[HSE06] hexagonal GaN, substitutional Be impurity at the Ga site complexed with a vacancy on the Ga sublattice (Be_Ga–V_Ga), charge -2, spin 1, about C1 symmetry, nucleus: N with 1 Be at 1.76 Å and 2 Ga at 1.92 to 1.93 Å, with the most spin: nitrogen-14 hyperfine interaction tensor eigenvalue closest to zero = -3.48 MHz, intermediate-magnitude principal value of the ¹⁴N hyperfine tensor = -3.87 MHz, largest-magnitude principal value of the ¹⁴N hyperfine tensor = 55.3 MHz, core polarisation term of the ¹⁴N isotropic HFCC = -20.0 MHz
[HSE06] c-BN, substitutional O impurity at the N site complexed with a vacancy on the B sublattice (O_N–V_B), charge +1, spin 3/2, about C3v symmetry, nucleus: N with 4 B at 1.56 to 1.57 Å, 2.41 Å from the atom with the most spin, mean of 6 alike (remark: a state with opposed spins is lower; not HSE06's ground state): nitrogen-14 hyperfine interaction tensor eigenvalue closest to zero = 1.51 MHz, intermediate-magnitude principal value of the ¹⁴N hyperfine tensor = 1.54 MHz, largest-magnitude principal value of the ¹⁴N hyperfine tensor = 4.90 MHz, core polarisation term of the ¹⁴N isotropic HFCC = -1.02 MHz
[HSE06] wurtzite AlN in No. 186, substitutional B impurity at the Al site complexed with a substitutional Ca impurity at the Al site (B_Al–Ca_Al), charge +1, spin 1, about C1 symmetry, nucleus: N with 3 Al at 1.88 to 1.95 Å and 1 Ca at 2.92 Å, with the most spin: nitrogen-14 hyperfine interaction tensor eigenvalue closest to zero = -4.51 MHz, intermediate-magnitude principal value of the ¹⁴N hyperfine tensor = -5.67 MHz, largest-magnitude principal value of the ¹⁴N hyperfine tensor = 49.8 MHz, core polarisation term of the ¹⁴N isotropic HFCC = -18.7 MHz